Relaxed structures from a DFT study of interstitial F at the coincidence interface of B20 CoSi(001) with two sheets of graphene

They can include metastable forms and reference structures, such as a clean host or a free molecule. Learned potentials proposed many of the starting structures, and made any amorphous part.

A slab (C60Co48FSi48, net moment 0.1 μB), relaxed in r2SCAN+rVV10 with the first 46 atoms held:
157
Lattice="8.7486 0 0 0 8.7486 0 0 0 31.25" pbc="T T F"
C 6.32 0.431 9.846
C 1.259 0.617 9.844
C 3.593 1.201 9.812
C 2.238 1.596 9.82
C 5.925 1.786 9.84
C 4.571 2.179 9.831
C 1.842 2.95 9.824
C 0.489 3.348 9.842
C 4.177 3.535 9.842
C 2.821 3.928 9.833
C 6.508 4.119 9.832
C 5.155 4.514 9.836
C 0.094 4.702 9.836
C 7.488 5.097 9.831
C 2.426 5.284 9.84
C 1.072 5.679 9.85
C 4.761 5.868 9.831
C 3.407 6.262 9.844
C 7.092 6.451 9.848
C 5.738 6.847 9.833
C 3.01 7.617 9.849
C 5.343 8.201 9.832
C 3.99 8.596 9.825
C 7.677 0.037 9.863
C 8.655 1.013 9.854
C 8.259 2.369 9.861
C 6.903 2.764 9.853
C 0.678 7.034 9.872
C 8.072 7.43 9.881
C 1.655 8.012 9.856
Si 2.715 0.742 13.039
Si 7.088 0.723 13.034
Co 3.533 2.921 13.045
Co 7.903 2.899 13.03
Si 2.714 5.113 13.038
Si 7.092 5.099 13.033
Co 3.523 7.294 13.036
Co 7.903 7.28 13.028
Si 1.336 2.848 13.624
Si 5.713 2.848 13.624
Si 1.334 7.224 13.619
Si 5.711 7.226 13.61
Co 0.5 0.695 13.847
Co 4.873 0.696 13.848
Co 0.499 5.068 13.842
Co 4.876 5.074 13.842
C 7.591 0.024 6.483
C 2.53 0.212 6.478
C 1.176 0.607 6.481
C 4.863 0.795 6.476
C 3.509 1.19 6.475
C 7.196 1.378 6.481
C 5.841 1.773 6.478
C 0.78 1.962 6.48
C 8.175 2.357 6.482
C 3.113 2.545 6.475
C 1.759 2.94 6.477
C 5.446 3.128 6.477
C 4.092 3.523 6.476
C 7.779 3.711 6.48
C 6.425 4.106 6.479
C 1.364 4.295 6.478
C 0.009 4.69 6.481
C 3.697 4.878 6.477
C 2.342 5.273 6.479
C 6.03 5.461 6.479
C 4.675 5.856 6.478
C 8.363 6.044 6.483
C 7.008 6.439 6.482
C 1.947 6.628 6.482
C 0.592 7.023 6.484
C 4.28 7.211 6.478
C 2.925 7.606 6.48
C 6.613 7.794 6.481
C 5.258 8.189 6.478
C 0.197 8.377 6.484
Co 7.006 4.149 15.148
Co 7.005 8.522 15.148
Si 3.519 2.003 15.161
Si 7.894 1.998 15.158
Co 2.631 4.154 15.15
Si 3.52 6.379 15.157
Si 7.894 6.375 15.154
Co 2.63 8.528 15.15
Co 1.384 1.937 16.028
Co 5.76 1.937 16.026
Si 0.498 4.178 15.965
Si 4.872 4.178 15.963
Co 1.385 6.312 16.025
Co 5.76 6.311 16.025
Si 0.499 8.551 15.965
Si 4.873 8.551 15.965
Co 3.567 2.859 17.31
Co 7.941 2.858 17.309
Co 3.566 7.234 17.31
Co 7.94 7.233 17.307
Si 2.698 0.629 17.366
Si 7.071 0.627 17.366
Si 2.697 5.004 17.364
Si 7.072 5.003 17.363
Co 0.46 0.676 18.222
Co 4.835 0.677 18.224
Si 1.33 2.813 18.174
Si 5.705 2.813 18.172
Co 0.459 5.053 18.221
Co 4.835 5.052 18.22
Si 1.331 7.189 18.172
Si 5.705 7.189 18.171
Co 2.644 4.134 19.497
Co 7.018 4.132 19.498
Si 7.892 6.37 19.549
Co 2.643 8.508 19.503
Co 7.015 8.507 19.504
Si 3.517 1.994 19.553
Si 7.891 1.992 19.552
Si 3.518 6.37 19.551
Co 1.376 1.947 20.418
Co 5.754 1.947 20.417
Si 0.511 4.184 20.359
Si 4.881 4.181 20.357
Co 1.379 6.326 20.416
Co 5.752 6.323 20.409
Si 0.508 8.559 20.363
Si 4.883 8.561 20.37
Co 3.57 2.87 21.692
Co 7.952 2.873 21.684
Co 3.575 7.249 21.692
Co 7.949 7.248 21.686
Si 2.686 0.634 21.767
Si 7.053 0.631 21.774
Si 2.684 5.008 21.754
Si 7.064 5.012 21.754
Co 4.814 0.639 22.61
Co 0.436 0.66 22.583
Si 1.322 2.81 22.578
Si 5.702 2.817 22.553
Co 0.447 5.036 22.576
Co 4.815 5.033 22.562
Si 1.321 7.186 22.576
Si 5.699 7.179 22.567
Co 7.079 4.114 23.845
Co 2.684 4.116 23.855
Co 2.674 8.478 23.856
Co 7.028 8.473 23.871
Si 3.537 1.967 24.075
Si 7.926 1.954 24.13
Si 7.934 6.345 24.128
Si 3.565 6.361 24.113
Co 5.742 1.924 24.608
Co 1.362 1.901 24.702
Si 0.546 4.108 24.742
Si 4.924 4.089 24.704
Co 5.755 6.24 24.66
Co 1.37 6.276 24.694
Si 0.525 8.478 24.748
Si 4.92 8.438 24.896
F 4.604 8.595 26.483

A slab (C60Co48FSi48), relaxed in r2SCAN+rVV10 with the first 46 atoms held:
157
Lattice="8.7486 0 0 0 8.7486 0 0 0 31.25" pbc="T T F"
C 6.32 0.431 9.846
C 1.259 0.617 9.844
C 3.593 1.201 9.812
C 2.238 1.596 9.82
C 5.925 1.786 9.84
C 4.571 2.179 9.831
C 1.842 2.95 9.824
C 0.489 3.348 9.842
C 4.177 3.535 9.842
C 2.821 3.928 9.833
C 6.508 4.119 9.832
C 5.155 4.514 9.836
C 0.094 4.702 9.836
C 7.488 5.097 9.831
C 2.426 5.284 9.84
C 1.072 5.679 9.85
C 4.761 5.868 9.831
C 3.407 6.262 9.844
C 7.092 6.451 9.848
C 5.738 6.847 9.833
C 3.01 7.617 9.849
C 5.343 8.201 9.832
C 3.99 8.596 9.825
C 7.677 0.037 9.863
C 8.655 1.013 9.854
C 8.259 2.369 9.861
C 6.903 2.764 9.853
C 0.678 7.034 9.872
C 8.072 7.43 9.881
C 1.655 8.012 9.856
Si 2.715 0.742 13.039
Si 7.088 0.723 13.034
Co 3.533 2.921 13.045
Co 7.903 2.899 13.03
Si 2.714 5.113 13.038
Si 7.092 5.099 13.033
Co 3.523 7.294 13.036
Co 7.903 7.28 13.028
Si 1.336 2.848 13.624
Si 5.713 2.848 13.624
Si 1.334 7.224 13.619
Si 5.711 7.226 13.61
Co 0.5 0.695 13.847
Co 4.873 0.696 13.848
Co 0.499 5.068 13.842
Co 4.876 5.074 13.842
C 7.627 0.014 6.488
C 2.566 0.202 6.483
C 1.212 0.597 6.486
C 4.899 0.785 6.481
C 3.545 1.18 6.48
C 7.232 1.369 6.487
C 5.877 1.764 6.483
C 0.816 1.952 6.485
C 8.21 2.347 6.487
C 3.149 2.535 6.48
C 1.795 2.93 6.482
C 5.482 3.118 6.482
C 4.128 3.513 6.481
C 7.815 3.701 6.485
C 6.461 4.097 6.484
C 1.4 4.285 6.483
C 0.045 4.68 6.485
C 3.733 4.868 6.482
C 2.378 5.263 6.484
C 6.065 5.451 6.484
C 4.711 5.846 6.483
C 8.399 6.034 6.488
C 7.044 6.43 6.487
C 1.983 6.618 6.486
C 0.628 7.013 6.489
C 4.316 7.201 6.483
C 2.961 7.596 6.484
C 6.649 7.784 6.486
C 5.294 8.179 6.483
C 0.233 8.367 6.489
Co 7.006 4.149 15.147
Co 7.005 8.523 15.148
Si 3.52 2.003 15.161
Si 7.893 1.998 15.157
Co 2.631 4.155 15.151
Si 3.52 6.379 15.157
Si 7.894 6.375 15.154
Co 2.63 8.527 15.15
Co 1.385 1.937 16.027
Co 5.76 1.936 16.026
Si 0.498 4.178 15.965
Si 4.873 4.179 15.963
Co 1.385 6.312 16.026
Co 5.761 6.312 16.024
Si 4.872 8.55 15.965
Si 0.498 8.55 15.965
Co 3.567 2.861 17.31
Co 7.941 2.859 17.308
Co 3.567 7.232 17.311
Co 7.939 7.233 17.308
Si 2.698 0.628 17.366
Si 7.07 0.626 17.366
Si 2.699 5.004 17.365
Si 7.073 5.005 17.361
Co 0.46 0.674 18.221
Co 4.835 0.676 18.225
Si 1.329 2.813 18.172
Si 5.703 2.812 18.168
Co 0.458 5.054 18.223
Co 4.838 5.055 18.23
Si 1.329 7.189 18.173
Si 5.707 7.189 18.173
Si 7.889 1.99 19.539
Co 2.642 4.131 19.501
Co 7.002 4.135 19.493
Co 2.64 8.505 19.501
Co 7.014 8.507 19.507
Si 3.519 1.995 19.554
Si 3.516 6.369 19.554
Si 7.889 6.371 19.557
Co 5.756 1.949 20.413
Co 1.38 1.956 20.414
Si 0.512 4.189 20.359
Si 4.881 4.181 20.371
Co 1.373 6.321 20.417
Co 5.754 6.316 20.423
Si 0.504 8.559 20.369
Si 4.888 8.558 20.366
Co 7.94 2.892 21.633
Co 3.575 2.875 21.695
Co 3.574 7.244 21.689
Co 7.93 7.245 21.703
Si 2.681 0.636 21.752
Si 7.075 0.667 21.806
Si 2.677 5.002 21.76
Si 7.046 4.998 21.795
Co 0.454 0.648 22.556
Co 4.812 0.657 22.569
Si 1.261 2.793 22.596
Si 5.737 2.805 22.575
Co 0.423 5.034 22.595
Co 4.815 5.033 22.587
Si 1.312 7.186 22.563
Si 5.702 7.195 22.584
Co 2.659 4.109 23.849
Co 2.666 8.483 23.842
Co 7.054 4.082 23.933
Co 7.058 8.505 23.9
Si 3.532 1.965 24.092
Si 3.525 6.34 24.095
Si 7.896 6.336 24.129
Co 5.705 1.893 24.646
Co 1.355 1.896 24.693
Si 0.535 4.098 24.735
Si 4.888 4.088 24.726
Co 1.341 6.284 24.698
Co 5.702 6.274 24.705
Si 0.522 8.508 24.704
Si 4.886 8.477 24.719
Si 7.894 1.964 25.143
F 7.683 2.018 26.758

A slab (C60Co48FSi48), relaxed in r2SCAN+rVV10 with the first 46 atoms held:
157
Lattice="8.7486 0 0 0 8.7486 0 0 0 31.25" pbc="T T F"
C 6.32 0.431 9.846
C 1.259 0.617 9.844
C 3.593 1.201 9.812
C 2.238 1.596 9.82
C 5.925 1.786 9.84
C 4.571 2.179 9.831
C 1.842 2.95 9.824
C 0.489 3.348 9.842
C 4.177 3.535 9.842
C 2.821 3.928 9.833
C 6.508 4.119 9.832
C 5.155 4.514 9.836
C 0.094 4.702 9.836
C 7.488 5.097 9.831
C 2.426 5.284 9.84
C 1.072 5.679 9.85
C 4.761 5.868 9.831
C 3.407 6.262 9.844
C 7.092 6.451 9.848
C 5.738 6.847 9.833
C 3.01 7.617 9.849
C 5.343 8.201 9.832
C 3.99 8.596 9.825
C 7.677 0.037 9.863
C 8.655 1.013 9.854
C 8.259 2.369 9.861
C 6.903 2.764 9.853
C 0.678 7.034 9.872
C 8.072 7.43 9.881
C 1.655 8.012 9.856
Si 2.715 0.742 13.039
Si 7.088 0.723 13.034
Co 3.533 2.921 13.045
Co 7.903 2.899 13.03
Si 2.714 5.113 13.038
Si 7.092 5.099 13.033
Co 3.523 7.294 13.036
Co 7.903 7.28 13.028
Si 1.336 2.848 13.624
Si 5.713 2.848 13.624
Si 1.334 7.224 13.619
Si 5.711 7.226 13.61
Co 0.5 0.695 13.847
Co 4.873 0.696 13.848
Co 0.499 5.068 13.842
Co 4.876 5.074 13.842
F 3.592 1.158 4.507
C 3.591 1.155 6.023
C 2.606 0.169 6.391
C 4.964 0.752 6.365
C 3.189 2.528 6.365
C 1.846 2.91 6.444
C 5.346 8.158 6.445
C 1.268 0.569 6.476
C 7.28 1.339 6.524
C 5.924 1.731 6.458
C 0.861 1.928 6.458
C 8.264 2.32 6.51
C 5.529 3.092 6.459
C 4.167 3.488 6.457
C 7.863 3.676 6.525
C 6.503 4.067 6.512
C 1.447 4.261 6.53
C 3.776 4.844 6.52
C 2.425 5.241 6.544
C 6.112 5.426 6.524
C 4.756 5.828 6.507
C 4.365 7.173 6.456
C 3.006 7.58 6.474
C 6.698 7.759 6.532
C 7.677 8.738 6.548
C 0.09 4.654 6.551
C 8.445 6.009 6.573
C 7.09 6.403 6.552
C 2.03 6.598 6.557
C 0.677 6.989 6.574
C 0.285 8.343 6.559
Co 7.006 4.149 15.148
Co 7.005 8.523 15.148
Si 3.52 2.004 15.16
Si 7.894 1.999 15.157
Co 2.631 4.155 15.151
Si 3.52 6.379 15.156
Si 7.894 6.375 15.153
Co 2.63 8.528 15.15
Co 1.385 1.938 16.027
Co 5.76 1.937 16.026
Si 0.499 4.178 15.964
Si 4.873 4.179 15.963
Co 1.385 6.312 16.026
Co 5.761 6.311 16.025
Si 0.499 8.551 15.965
Si 4.873 8.551 15.964
Co 3.568 2.86 17.31
Co 7.941 2.858 17.309
Co 3.567 7.233 17.309
Co 7.941 7.232 17.308
Si 2.698 0.629 17.365
Si 7.072 0.628 17.364
Si 2.698 5.004 17.365
Si 7.072 5.003 17.364
Co 0.461 0.678 18.221
Co 4.836 0.677 18.221
Si 1.331 2.815 18.172
Si 5.706 2.814 18.172
Co 0.461 5.052 18.221
Co 4.836 5.052 18.221
Si 1.331 7.189 18.172
Si 5.706 7.189 18.171
Co 2.645 4.134 19.5
Co 7.019 4.133 19.5
Co 2.645 8.508 19.5
Co 7.019 8.507 19.5
Si 3.518 1.995 19.551
Si 7.892 1.995 19.551
Si 3.518 6.369 19.55
Si 7.892 6.369 19.55
Co 1.377 1.948 20.417
Co 5.752 1.948 20.417
Si 0.51 4.183 20.36
Si 4.885 4.183 20.36
Co 1.377 6.322 20.416
Co 5.752 6.322 20.416
Si 0.51 8.557 20.36
Si 4.885 8.557 20.36
Co 3.577 2.873 21.691
Co 7.952 2.873 21.691
Co 3.577 7.247 21.691
Co 7.952 7.247 21.691
Si 2.688 0.635 21.759
Si 7.063 0.635 21.759
Si 2.688 5.009 21.759
Si 7.063 5.009 21.759
Co 0.446 0.658 22.583
Co 4.82 0.658 22.582
Si 1.325 2.809 22.573
Si 5.699 2.809 22.573
Co 0.446 5.033 22.583
Co 4.82 5.033 22.583
Si 1.325 7.183 22.573
Si 5.699 7.183 22.573
Co 2.682 4.104 23.858
Co 7.057 4.104 23.858
Co 2.682 8.479 23.858
Co 7.057 8.479 23.858
Si 3.553 1.961 24.118
Si 7.927 1.961 24.118
Si 3.553 6.336 24.118
Si 7.927 6.336 24.118
Co 1.363 1.9 24.697
Co 5.738 1.9 24.697
Si 0.543 4.104 24.746
Si 4.917 4.104 24.746
Co 1.363 6.274 24.697
Co 5.738 6.274 24.697
Si 0.543 8.479 24.746
Si 4.917 8.479 24.746
